With r2SCAN+rVV10, we obtain for Pt2B (space group P63/mmc) a formation enthalpy of -0.2 eV atom⁻¹. With r2SCAN, we obtain for rhombohedral ordered Ba₀.₅Sr₀.₅O (space group R-3m) a formation enthalpy of -2.8 eV atom⁻¹. Calculations on MgZn2-type BaMg₂ with r2SCAN yield a formation enthalpy of -0.1 eV atom⁻¹. In experiments on it, the formation enthalpy is -6.4 kJ/mol, or -0.022 eV/atom (Laves phase). Calculations on rhombohedral sodium terbium chloride (Na₃TbCl₆) (space group R-3) with r2SCAN yield a formation enthalpy of -2.3 eV atom⁻¹. Calculations on rhombohedral sodium lithium molybdenum oxide (NaLiMoO₄) (space group R-3) with r2SCAN yield a formation enthalpy of -2.3 eV atom⁻¹. Calculations on cubic PdAsTe (space group P2₁3) with r2SCAN yield a formation enthalpy of -0.3 eV atom⁻¹. With r2SCAN+rVV10, we obtain for monoclinic KSi₂N₃ (space group C2) (ISPIN = 1) a formation enthalpy of -1.1 eV atom⁻¹. With r2SCAN, we obtain for LaZnGa (space group Pnma) a formation enthalpy of -0.6 eV atom⁻¹. With r2SCAN, we obtain for tetragonal rubidium copper hydride (RbCuH₂) (space group P4/mmm) a formation enthalpy of 0.0 eV atom⁻¹. With r2SCAN+rVV10, we obtain for monoclinic thallium bismuth oxide (TlBiO₂) (space group P2₁/m) a formation enthalpy of -1.1 eV atom⁻¹. Calculations on hexagonal Pt₃In₂ intermetallic (space group P6₃/mmc) with PBE yield a formation enthalpy of -0.5 eV atom⁻¹. With HSE06+D3, we obtain for hexagonal BN (space group P-6m2) a formation enthalpy of -1.4 eV atom⁻¹. In experiments on BN (phase not stated), the formation enthalpy is -254 kJ/mol (298 K). With r2SCAN, we obtain for KCuS (space group Pnma) a formation enthalpy of -0.9 eV atom⁻¹. Calculations on trigonal PbMgGe₂Cl₁₄ (space group P-3) with vdW-DF-cx yield a formation enthalpy of -1.1 eV atom⁻¹. With r2SCAN+rVV10, we obtain for Ga3Al5 (space group Im-3m) a formation enthalpy of 0.1 eV atom⁻¹. Calculations on rhombohedral scandium niobium nitride (ScNbN₂) (space group R-3m) with PBE yield a formation enthalpy of -1.5 eV atom⁻¹. Calculations on orthorhombic Cu₃PSe₂S₂ (space group Pmn2₁) with r2SCAN+rVV10 yield a formation enthalpy of -0.3 eV atom⁻¹. Calculations on cubic TiPt₂Zn intermetallic (space group Fm-3m) with r2SCAN yield a formation enthalpy of -0.8 eV atom⁻¹. With r2SCAN+rVV10, we obtain for rhombohedral Na₂SnTeO₆ (space group R3) a formation enthalpy of -1.7 eV atom⁻¹. With r2SCAN, we obtain for hexagonal ScPd₃ intermetallic (space group P6₃/mmc) a formation enthalpy of -0.8 eV atom⁻¹. With r2SCAN+rVV10, we obtain for cubic ordered Cd₀.₇₅Zn₀.₂₅Te (space group P-43m) a formation enthalpy of -0.4 eV atom⁻¹. Calculations on hexagonal GdMg₂ intermetallic (space group P6₃/mmc) with r2SCAN yield a formation enthalpy of -0.1 eV atom⁻¹. With r2SCAN+rVV10, we obtain for orthorhombic ZrTeI (space group Pmn2₁) a formation enthalpy of -1.0 eV atom⁻¹. With PBE, we obtain for ScAuSi (space group P-6m2) a formation enthalpy of -0.8 eV atom⁻¹.